Calculated properties

Li4Dy3ScSe8 [#166] was studied in r2SCAN, where its heat of formation equals -1.9 eV per atom.

Within r2SCAN, AgZn2Al3 [#36] is found to have a heat of formation of 0.1 eV per atom.